Simulation summary

Li on c-BN(110) | r2SCAN | interfacial energy 2.55 J/m2